Computed values

We ran HSE06+D3(BJ) on a 2D sheet of tetragonal niobium telluride Nb2Te in P4/nmm (number of layers: 1) (remark: doubtful: it includes the strain energy of another functional's geometry) and found that its ΔHf is -0.20 eV/atom.

When BaZn2AsSb in P4/nmm is calculated with OFR2 (remark: doubtful: it includes the strain energy of another functional's geometry), the ΔHf is -0.59 eV/atom.

We ran rev-vdW-DF2 on monoclinic ordered Al0.625In0.125Ga0.25Te0.25Se0.75 in Pm and found that its ΔHf is -0.56 eV/atom.

We ran r2SCAN+SOC on cubic intermetallic TiTaWAl in F-43m and found that its ΔHf is -0.21 eV/atom.

We ran HSE06 on monoclinic Zr5NO2 in C2/c (remark: doubtful: it includes the strain energy of another functional's geometry) and found that its ΔHf is -1.86 eV/atom.

When Cs2HgF4 in I4/mmm is calculated with SevenNet-l3i5 (machine-learned potential), the ΔHf is -2.25 eV/atom.

When orthorhombic Ca2SiTe3Se in Amm2 is calculated with PBEsol, the ΔHf is -0.85 eV/atom.

When monoclinic intermetallic Ta4Ru5Co in C2/m is calculated with GAM (remark: doubtful: it includes the strain energy of another functional's geometry), the ΔHf is -0.25 eV/atom.

We ran vdW-DF-cx on tetragonal platinum nickel germanide PtNi3Ge2 in P4mm and found that its ΔHf is -0.29 eV/atom.

When orthorhombic intermetallic Sr2MgBi2 in Cmc2_1 is calculated with TM (remark: doubtful: it includes the strain energy of another functional's geometry), the ΔHf is -0.79 eV/atom.

We ran rev-vdW-DF2 on a sheet of SbSe in C2/m (1 layer) and found that its ΔHf is -0.03 eV/atom.

We ran r2SCAN on cubic intermetallic BaAu4Bi in F-43m and found that its ΔHf is -0.40 eV/atom.

When monoclinic intermetallic Co2NiPtCu6 in Pm is calculated with PBEsol, the ΔHf is 0.04 eV/atom.

When Hf4PdPtNi2Si4 in Pm is calculated with MACE-MPA-0 (machine-learned potential), the ΔHf is -0.80 eV/atom.

We ran HSE06 on tetragonal intermetallic ZrNi2In5 in I4/mmm (remark: doubtful: it includes the strain energy of another functional's geometry) and found that its ΔHf is -0.27 eV/atom.

When a 2D sheet of Pt3S2TeSe3 is calculated with PET-MAD-S 1.6 (machine-learned potential), the ΔHf is -0.42 eV/atom.

When SrCa5O6 in C2/m is calculated with r2SCAN, the ΔHf is -3.16 eV/atom.

When tetragonal hafnium zirconium nickel arsenide Hf2ZrNi4As4 in I-42m is calculated with PBEsol, the ΔHf is -0.72 eV/atom.

When Cd6Zn4Se2TeS7 in Pm is calculated with PBEsol, the ΔHf is -0.58 eV/atom.

When orthorhombic ordered Ba0.5Ca0.5RuO3 in Pmn2_1 is calculated with MS-PBEl (remark: doubtful: it includes the strain energy of another functional's geometry), the ΔHf is -1.66 eV/atom.

We ran r2SCAN on monoclinic Hf2Zr2S3O3 in Cm and found that its ΔHf is -2.44 eV/atom.

We ran PBEsol on CoPTe in Pca21 and found that its ΔHf is -0.37 eV/atom.

We ran r2SCAN on Mg4La4N4SO3 in Cm and found that its ΔHf is -1.93 eV/atom.

We ran WC on rhombohedral intermetallic RbNa2Au3Bi2 in R-3m (remark: doubtful: it includes the strain energy of another functional's geometry) and found that its ΔHf is -0.30 eV/atom.

We ran MACE-MPA-0 (machine-learned potential) on hexagonal scandium zinc aluminum silicide Sc3ZnAl3Si2 in P-62m and found that its ΔHf is -0.57 eV/atom.

When orthorhombic niobium germanide Nb5Ge in Cmmm is calculated with rev-vdW-DF2 (remark: doubtful: it includes the strain energy of another functional's geometry), the ΔHf is -0.16 eV/atom.

When rhombohedral titanium tungsten oxide Ti6WO12 in R-3 is calculated with r2SCAN+D3(BJ) (remark: doubtful: it includes the strain energy of another functional's geometry), the ΔHf is -3.01 eV/atom.

We ran PBEsol on TiV2N in P4/nmm and found that its ΔHf is -0.99 eV/atom.

When monoclinic intermetallic BaPdIn in C2/m is calculated with LDA (remark: doubtful: it includes the strain energy of another functional's geometry), the ΔHf is -0.62 eV/atom.

We ran r2SCAN on tetragonal LaIrSbO in P4/nmm and found that its ΔHf is -1.92 eV/atom.

We ran PET-OMat-S (machine-learned potential) on tetragonal scandium indium nitride Sc2InN3 in P4/nmm and found that its ΔHf is -1.20 eV/atom.

We ran PBEsol on Mn2CoZn in P4mm (remark: doubtful) and found that its ΔHf is 0.03 eV/atom.